optPBE-vdW run on PoTe3Cl4 [Cm] finished: incompressibility = 12 GPa
r²SCAN run on Zr2Ru3Si [R-3m] finished: V/N = 16.0 Å3/atom
GGA-PBEsol run on RbSnGaF6 [P1] finished: heat of formation = -2.59 eV/atom
LDA (VWN) run on Ba3ZnO [Pm-3m], on the lattice of Ca3ZnO finished: theoretical E_g = 0.00 eV
GGA-PBEsol run on ordered K0.5Li2.5Bi [P3m1] finished: modulus of rigidity (Hill average) = 12.52 GPa, aggregate Young's modulus Y (VRH) = 30.49 GPa, C11 = 52.17 GPa, C12 = 12.01 GPa, C13 = 4.53 GPa, C33 = 26.48 GPa
GGA-PBEsol run on HfInSn [Cmcm] finished: DOS near E_F (about ±0.2 eV) = 0.481 states/eV per atom, modulus of rigidity (Hill average) = 49.93 GPa, aggregate Young's modulus Y (VRH) = 127.7 GPa, polycrystalline Poisson's ratio ν (Hill average) = 0.278, v_L (polycrystal) = 3.935 km/s, transverse acoustic velocity v_T in polycrystalline form = 2.181 km/s
r²SCAN-L run on Zr2TiAu [P4/mmm], -0.8% biaxial strain in the (100) plane finished: DOS near E_F (about ±0.2 eV) = 0.912 states/eV per atom, average electron speed at the Fermi level = 2.549 10⁵ m/s, total energy per atom referenced to zero strain = 1.744 meV/atom, average in-plane stress (tensile positive) = -1.473 GPa
AFQMC run on RbGaC2O6 [R-3] finished: crystal binding energy relative to isolated atoms = 5.286 eV/atom
HSE run on Fe3N2 [I4/mmm], -0.75% uniaxial strain along [100] (remark: not the ground state) finished: theoretical E_g = 0.00 eV
rSCAN run on CsRbNa2Se2 [P4mm] (remark: doubtful: it includes the strain energy of another functional's geometry) finished: heat of formation = -1.27 eV/atom
GGA-PBEsol run on Ti6Al2N [Fm-3m] (remark: without LO-TO splitting) finished: highest-frequency Γ mode without LO–TO splitting = 578 cm^-1
r²SCAN run on Ca2HFCl2 [P-4m2] finished: m_e* = 0.64 m₀